First-principles data

* polar orthorhombic (Pca21) Hf0.25Zr0.75O2 with Mg on 3.12% of the cation sites and compensating vacancies on 1.56% of the O sites, stress-free, one quasi-random Zr24Hf7MgO63 cell: r²SCAN+rVV10 average effective coordination number of Mg 5.5, average length of bonds to Mg 2.105 Å, average effective coordination number of Zr 6.6, average length of bonds to Zr 2.141 Å, average effective coordination number of Hf 6.8, average length of bonds to Hf 2.133 Å
* polar orthorhombic (Pca21) Hf0.25Zr0.75O2 with Mg on 6.25% of the cation sites and compensating vacancies on 3.12% of the O sites, stress-free, one quasi-random Zr23Hf7Mg2O62 cell: r²SCAN+rVV10 average effective coordination number of Mg 5.2, average length of bonds to Mg 2.083 Å, average effective coordination number of Zr 6.6, average length of bonds to Zr 2.137 Å, average effective coordination number of Hf 6.7, average length of bonds to Hf 2.132 Å